{"compound": "tetragonal Li2PbCdO4", "space_group": "I-42m, #121", "method": "r2SCAN", "electron density-of-states effective mass [mₑ]": 0.25, "300 K effective density of conduction-band states N_C [cm^-3]": 3.2e+18, "hole effective mass m_p* [mₑ]": 3.2, "effective hole mass for density of states calculations [mₑ]": 15, "effective valence band density of states (300 K) [cm^-3]": 1.4e+21, "ΔE(VB1–VB2) [eV]": 0.01}